Simulation summary

amorphous InGaZnO4, Zn atom (neighbours O at 2.09, 2.11, 2.11 and 2.28 Å; H at 1.61 Å; nearest metal Zn at 2.75 Å; 1.61 Å from the defect) at interstitial H (charge -1; as H on metal; nearest metals Zn at 1.6 Å, Zn at 1.8 Å, In at 2.7 Å, In at 2.7 Å and Zn at 3.2 Å)
functional: LAK ΔSCF on r2SCAN geometries
remark: not checked against measurements; a learned potential made the glass; usually not the lowest form at this charge; includes a lasting rearrangement of the glass; without the cell's charged background, about 0.2 eV higher per unit of positive charge
core-level Zn 2p binding-energy shift (relative to its element's mean in the defect-free film): 0.15 eV

amorphous In-Ga-Zn oxide (In:Ga:Zn = 1:1:2), Zn atom (neighbours O at 1.92, 1.93 and 2.04 Å; H at 1.70 Å; nearest metal Zn at 2.94 Å; 1.7 Å from the defect) at an O vacancy holding two H (charge 0; as two H on metals; the missing O was bonded to 2 In and 2 Zn; nearest metals Zn at 2.1 Å, Zn at 2.2 Å, In at 2.2 Å, In at 2.5 Å and Zn at 3.5 Å)
functional: HSE06 ΔSCF on r2SCAN geometries
remark: not checked against measurements; a learned potential made the glass
core-level Zn 2p binding-energy shift (relative to its element's mean in the defect-free film): -0.14 eV

amorphous In-Zn-O with In:Zn = 1:5, Zn atom (with a share of the trapped electrons; neighbours O at 1.94, 1.94 and 2.03 Å; nearest metal In at 2.68 Å; 1.68 Å from the defect) at an O vacancy (charge 0; the missing O was bonded to 1 In and 4 Zn; nearest metals Zn at 1.7 Å, Zn at 1.7 Å, In at 2.3 Å, Zn at 2.3 Å and Zn at 2.4 Å)
functional: HSE06 ΔSCF on r2SCAN geometries
remark: not checked against measurements; a learned potential made the glass; it may ionize in a larger cell
core-level Zn 2p binding-energy shift (relative to its element's mean in the defect-free film): -0.15 eV

amorphous Ga-Zn oxide (Ga:Zn = 1:5), Zn atom (neighbours O at 1.96, 2.03 and 2.08 Å; H at 1.68 Å; nearest metal Zn at 2.81 Å; 1.68 Å from the defect) at an O vacancy holding two H (charge +2; as one H on metal and a hydroxyl; the missing O was bonded to 4 Zn; nearest metals Zn at 2.1 Å, Zn at 2.2 Å, Zn at 2.3 Å, Zn at 2.8 Å and Zn at 3.7 Å)
functional: HSE06 ΔSCF on r2SCAN geometries
remark: not checked against measurements; a learned potential made the glass; without the cell's charged background, about 0.2 eV higher per unit of positive charge
core-level Zn 2p binding-energy shift (relative to its element's mean in the defect-free film): 0.60 eV

amorphous mixed oxide of indium, gallium and zinc in the atomic proportions 2:1:1, Zn atom (with a share of the trapped electrons; neighbours O at 1.94 and 2.07 Å; H at 1.77 Å; nearest metal In at 2.56 Å; 1.47 Å from the defect) at an O vacancy holding one H (charge -1; as H on metal; the missing O was bonded to 2 In and 2 Zn; nearest metals Zn at 1.5 Å, Zn at 2.1 Å, In at 2.5 Å, In at 2.5 Å and In at 2.9 Å)
functional: r2SCAN ΔSCF
remark: not checked against measurements; a learned potential made the glass; it may ionize in a larger cell; metals trap two of the electrons, and in HSE06 such forms are almost never as stable as charge +1; includes a lasting rearrangement of the glass; without the cell's charged background, about 0.2 eV higher per unit of positive charge
core-level Zn 2p binding-energy shift (relative to its element's mean in the defect-free film): 0.24 eV

amorphous mixed oxide of indium, gallium and zinc in the atomic proportions 1:3:6, Zn atom (neighbours O at 1.95, 2.02, 2.13 and 2.32 Å; H at 1.62 Å; nearest metal Ga at 2.76 Å; 1.62 Å from the defect) at an O vacancy holding one H (charge -1; as H on metal; the missing O was bonded to 2 Ga and 1 Zn; nearest metals Ga at 1.8 Å, Zn at 2.0 Å, Ga at 2.4 Å, Zn at 2.5 Å and Zn at 3.1 Å)
functional: HSE06 ΔSCF on r2SCAN geometries
remark: not checked against measurements; a learned potential made the glass; it may ionize in a larger cell; metals trap two of the electrons, and in HSE06 such forms are almost never as stable as charge +1; without the cell's charged background, about 0.2 eV higher per unit of positive charge
core-level Zn 2p binding-energy shift (relative to its element's mean in the defect-free film): -0.06 eV

wurtzite ZnO (P63mc), Bi on Zn's site, charge +1, atom: Zn with 4 O at 1.94 to 2.00 Å, 3.3 Å from the defect
functional: PBEsol ΔSCF on r2SCAN geometries
remark: such values missed their lab check, which had only other elements
core-level Zn 2p binding-energy shift (relative to the perfect crystal): 0.49 eV

amorphous Ga-Zn oxide (Ga:Zn = 1:2), Zn atom (neighbours O at 1.94, 1.99 and 2.01 Å; H at 1.69 Å; nearest metal Zn at 2.59 Å; 1.69 Å from the defect) at interstitial H (charge -1; as H on metal; nearest metals Zn at 1.7 Å, Zn at 1.7 Å, Zn at 2.6 Å, Ga at 2.6 Å and Zn at 3.4 Å)
functional: HSE06 ΔSCF on r2SCAN geometries
remark: not checked against measurements; a learned potential made the glass; usually not the lowest form at this charge; without the cell's charged background, about 0.2 eV higher per unit of positive charge
core-level Zn 2p binding-energy shift (relative to its element's mean in the defect-free film): -0.41 eV